Calculated properties

DFT-r2SCAN predicts that cubic tin(II) sulfide in P2_13, cubic has an energy of formation of -0.45 eV/atom. As measured, SnS (orthorhombic, Pnma) has a formation enthalpy of -101 kJ/mol.

HSE06, as a correction to r2SCAN+rVV10 predicts that the monoclinic Li2CO3·H2O (001) surface in C2/c, monoclinic has an ionisation energy by HSE06 of 7.14 eV and an electron affinity by HSE06 at the most stable face of 0.29 eV.

DFT-r2SCAN gives Y4Pt2N in Fd-3m a net moment of 0.00 μB/atom.

DFT-r2SCAN predicts that tetragonal zinc tantalate in P4_2/mnm, tetragonal has a bulk modulus of 207 GPa.

r2SCAN+rVV10 predicts that rhombohedral SnGe6Si in R3m, rhombohedral has a shear modulus of 50 GPa and a Young's modulus of 121 GPa.

DFT-r2SCAN gives Heusler Pd2MnAl in Fm-3m, cubic (remark: the magnetic order is undecided) a net moment of 1.09 μB/atom.

DFT-r2SCAN predicts that ZnGeWO6 in P312 has an energy of formation of -1.90 eV/atom.

HSEsol gives wurtzite-derived zinc antimony nitride in Cmc2_1, orthorhombic a volume of 12.6 Å³/atom.

DD-r2SCANH gives orthorhombic Ca4H5(NH)(NH2) in Pmc2_1, orthorhombic a calculated band gap of 4.92 eV.

DFT-HSE06 gives Be3Al4O9 in P1 a net moment of 0.00 μB/atom.

DFT-r2SCAN gives monoclinic LiSrYMg3N4 in P2_1/m, monoclinic a volume of 13.2 Å³/atom.

DFT-r2SCAN gives monoclinic BiMgZnVO6 in P2_1/m, monoclinic a density of 5.62 g/cm³, an energy above competing phases of 23 meV/atom and a cohesive energy of 4.91 eV/atom.

DFT-r2SCAN predicts that D03-ordered Fe3Co has a bulk modulus of 203 GPa.

DFT-r2SCAN predicts that tetragonal Mn4Al5Pb in P4/nmm, tetragonal has a volume of 16.4 Å³/atom.

DFT-r2SCAN gives a neutral O vacancy (VO) in cubic perovskite BZO a change of the net moment by a vacancy of 0.00 μB.

r2SCANh gives V7SiO20 in P1 a calculated band gap of 2.56 eV.

DFT-HSE06 gives Zn16(O2)2(OH)15F13 in P1 a calculated least direct gap of 4.26 eV.

r2SCAN+U+rVV10 predicts that triclinic Cu9O10 in P-1, triclinic has a volume of 10.4 Å³/atom.

DFT-r2SCAN predicts that orthorhombic RhIrGe2 in Pmn2_1, orthorhombic has an energy of formation of -0.46 eV/atom.

DFT-r2SCAN predicts that orthorhombic Zr2IrAu3 in Amm2, orthorhombic has a net moment of 0.00 μB/atom.

DFT-r2SCAN predicts that the tetragonal magnesium telluride (100) surface in P4_2/mnm, tetragonal has an ionization energy of 6.15 eV.

DFT-r2SCAN gives orthorhombic W4Al3B4 in Immm, orthorhombic an energy of formation of -0.32 eV/atom.

DFT-r2SCAN predicts that trigonal Ti20PtCu16P24Te8 in P-3m1, trigonal has a density of 5.66 g/cm³, an energy above competing phases of 68 meV/atom, a cohesive energy of 4.55 eV/atom and a states at Fermi level of 0.32 per eV per atom.

DFT-r2SCAN gives trigonal Ta2Bi2N in P-3m1, trigonal a net moment of 0.00 μB/atom.